Computed values

| Crystal | System | Theory | Remark | Bader charge of Cl (ground state) [e] | Bader charge of Cl (with the core hole, counting its charge) [e] | Adsorbate's gain of Bader electrons with the core hole (which overstates the charge transfer) |
|---|---|---|---|---|---|---|
| fluorinated monoclinic HfO2(-111), with 18.3 F per nm² | Cl atom (bonded to Al, and to Hf of the surface) of intact adsorbed AlCl3, coverage 0.76 per nm² | r2SCAN on r2SCAN+rVV10 geometries | the surface is metastable, as it has a lower form; a bond of the surface opens | -0.70 | 0.03 | 0.18 |